- beta-silicon nitride [P6<sub>3</sub>/m], substitutional chromium impurity at the silicon site, charge +1, spin 1/2, about Cs symmetry, nucleus: N with 2 Si at 1.76 to 1.77 Å and 1 Cr at 1.77 Å, 1.77 Å from the atom with the most spin, mean of 3 alike: PBEsol on HSE06 geometries isotropic part of the nitrogen-14 hyperfine tensor -5.78 MHz, nitrogen-14 anisotropic hyperfine parameter (A∥ − a)/2 -2.02 MHz, e²Qq/h (¹⁴N) -0.48 MHz, Voronoi spin population of the atom -0.021 electrons
- hexagonal gallium nitride, substitutional germanium impurity at the nitrogen site, charge 0, spin 1/2, about C1 symmetry, nucleus: N with 4 Ga at 1.93 to 1.97 Å, 3.27 Å from the atom with the most spin: PBEsol on HSE06 geometries isotropic part of the nitrogen-14 hyperfine tensor 10.1 MHz, nitrogen-14 anisotropic hyperfine parameter (A∥ − a)/2 3.56 MHz, e²Qq/h (¹⁴N) 0.36 MHz, Voronoi spin population of the atom 0.071 electrons
- disilicon dinitride oxide [Cmc2<sub>1</sub>], substitutional germanium impurity at the silicon site, charge -1, spin 1/2, about C1 symmetry, nucleus: N with 2 Si at 1.70 Å and 1 Ge at 1.93 Å, 1.93 Å from the atom with the most spin: PBEsol on HSE06 geometries (remark: this charge is never the stable one) isotropic part of the nitrogen-14 hyperfine tensor 14.5 MHz, nitrogen-14 anisotropic hyperfine parameter (A∥ − a)/2 1.04 MHz, e²Qq/h (¹⁴N) -2.32 MHz, Voronoi spin population of the atom 0.025 electrons
- wurtzite AlN [P63mc], vacancy of N, charge 0, spin 1/2, about Cs symmetry, nucleus: N with 4 Al at 1.88 to 1.89 Å, 3.74 Å from the atom with the most spin, mean of 2 alike: PBEsol on HSE06 geometries isotropic part of the nitrogen-14 hyperfine tensor 11.8 MHz, nitrogen-14 anisotropic hyperfine parameter (A∥ − a)/2 1.41 MHz, e²Qq/h (¹⁴N) -0.17 MHz, Voronoi spin population of the atom 0.032 electrons
- h-boron nitride, boron vacancy defect, at the measured lattice, charge -2, spin 1/2, about Cs symmetry, nucleus: N with 3 B at 1.44 to 1.49 Å, 2.47 Å from the atom with the most spin, mean of 2 alike: r2SCAN on HSE06 geometries (remark: in a test radical the isotropic part was over 25% off the all-electron value) isotropic part of the nitrogen-14 hyperfine tensor 9.57 MHz, nitrogen-14 anisotropic hyperfine parameter (A∥ − a)/2 1.43 MHz